Calculated properties

Task: estimate the r2SCAN+rVV10 result for GeSb2S4 (R3m) (-1% uniaxial strain along [0001]) (remark: doubtful: the gap is so narrow that the bands may be inverted).
Answer: effective mass of electrons 0.32 m_e

Q: What does PBE give for InAlAs2 (F-43m)?
A: The effective mass of electrons is 0.06 m_e.

Task: estimate the LDA result for CdMg3Te4 (Cm).
Answer: effective mass of electrons 0.14 m_e

Q: What does PBEsol give for Ga8PAs6Sb (Pmm2) (+1% biaxial strain in the (001) plane) (remark: doubtful: the gap is so narrow that the bands may be inverted)?
A: The effective mass of electrons is 0.02 m_e.

Task: estimate the PBEsol result for ScGa2AlN4 (P-42m).
Answer: effective mass of electrons 0.27 m_e

Q: What does revPBE give for Ag2YInS4 (I-4)?
A: The effective mass of electrons is 0.31 m_e.

Task: estimate the PBEsol result for Sr2HgCrS4 (P4/mmm) (+1.5% shear strain between [001] and [100]) (remark: doubtful).
Answer: effective mass of electrons 0.52 m_e

Task: estimate the r2SCAN result for In3GaS6 (R3).
Answer: effective mass of electrons 0.10 m_e

Q: What does PBEsol give for TiSiC2 (Cm) (on the lattice of HfSiC2) (remark: doubtful)?
A: The effective mass of electrons is 0.97 m_e.

Task: estimate the r2SCAN result for PbSi5C6 (P3m1).
Answer: effective mass of electrons 0.42 m_e

Task: estimate the PBE result for GeSi2O6 (C2) (+1.6% biaxial strain in the (100) plane).
Answer: effective mass of electrons 0.53 m_e

Q: What does PBEsol give for Sc2GaAlO6 (P-6m2) (-3% biaxial strain in the (0001) plane, other dimensions held)?
A: The effective mass of electrons is 0.64 m_e.

Task: estimate the r2SCAN result for magnesium oxide (P6_3mc).
Answer: effective mass of electrons 0.36 m_e

Task: estimate the MS2 result for InAl2GaPAs3 (Pm) (+1.5% biaxial strain in the (001) plane) (remark: doubtful).
Answer: effective mass of electrons 0.18 m_e

Q: What does r2SCAN give for cristobalite-like boron phosphate (+1% uniaxial strain along [100])?
A: The effective mass of electrons is 0.56 m_e.

Q: What does PBEsol give for K4SnO4 (P-1) (-1.5% biaxial strain in the (001) plane)?
A: The effective mass of electrons is 0.46 m_e.